{"formula": "Al2 C4 W3 Zr3", "sg": "P3m1", "case": "neutral W on the Zr site (W_Zr) (site 3 of 3), simulation box of 48 atoms", "xc": "PBEsol", "N(E) within ~0.4 eV of EF [states/eV per atom]": 0.423}
{"formula": "Ge1 O3 Zn1", "sg": "Pnma", "xc": "v2-sregTM", "computed max. energy gap near EF [eV]": 2.362, "computed E_LUMO − E_HOMO [eV]": 2.362}
{"formula": "WCo2Ga", "sg": "P4/mmm", "xc": "r2SCAN", "N(E) within ~0.4 eV of EF [states/eV per atom]": 0.546}
{"formula": "As2 C2 Hf1 Ta3", "sg": "P3m1", "case": "(11-20) slab, film thickness 5.0 Å", "xc": "HSE06", "vacuum work function [eV]": 4.24}
{"formula": "Al1 In1 Zr2", "sg": "Pmmm", "case": "(110) slab, film thickness 10.0 Å", "xc": "SG4", "γ_surf [J/m2]": 1.60}
{"formula": "Al1 Cu3 Nb2", "sg": "P6_3/mmc", "case": "(10-10) slab, film thickness 8.5 Å", "xc": "r²SCAN+D3(BJ)", "N(E) within ~0.2 eV of EF [states/eV per atom]": 0.681, "spin polarization near EF [%]": -12.34, "maximum local spin moment [μB]": 0.426}
{"formula": "Mo1 Ta3 W5", "sg": "Imm2", "xc": "MACE-MPA-0 (machine-learned potential)", "polycrystalline shear modulus in the Voigt-Reuss-Hill approximation [GPa]": 120.7, "modulus of elasticity (Hill average) [GPa]": 322.4, "frequency of the highest optical mode at Γ in the computed cell [cm^-1]": 217.8, "alloy formation enthalpy from the I4/mmm parent compounds W5Mo4 and W5Ta4 [meV atom⁻¹]": -36.20, "Poisson's ratio νH in the Hill approximation": 0.336, "longitudinal wave speed cL in a polycrystal [km s⁻¹]": 5.321}
{"formula": "Ca1 Sr5 Zn4", "sg": "P4/mmm", "case": "(101) slab, film thickness 11.3 Å", "xc": "BEEF-vdW", "N(E) within ~0.2 eV of EF [states/eV per atom]": 0.920}
{"formula": "Au4 Sc5 Zr1", "sg": "P4/mmm", "case": "(110) slab, film thickness 9.4 Å", "xc": "HSE06", "remark": "doubtful: it includes the strain energy of another functional's geometry", "γ_surf [J/m2]": 1.21}
{"formula": "Ni1 Rh1 V1 Zn1", "sg": "P4mm", "xc": "r2SCAN", "ΔHf [eV atom⁻¹]": -0.31}
{"formula": "Ta4Nb2C3", "sg": "P3m1", "case": "neutral Ta-on-Nb antisite (site 1 of 2), 36-atom cell, from the pure elements", "xc": "PBEsol", "defect formation enthalpy ΔHf [eV]": -0.16}
{"formula": "Ti8In", "sg": "I4/mmm", "case": "(100) surface, 17.7 Å film", "xc": "N12", "remark": "doubtful: it includes the strain energy of another functional's geometry", "γ_surf [J/m2]": 2.27}